DFT results

r²SCAN+rVV10 run on SrCa2F6 (space group I4/mmm) finished: net spin moment = 0.0 Bohr magnetons per atom
r²SCAN run on PbCuO2 (space group Imma) finished: net spin moment = 0.0 Bohr magnetons per atom
r²SCAN+rVV10 run on orthorhombic zinc silicon nitride finished: net spin moment = 0.0 Bohr magnetons per atom
r²SCAN+rVV10 run on spinel Cu₂GeO₄ (space group #141) finished: net spin moment = 0.0 Bohr magnetons per atom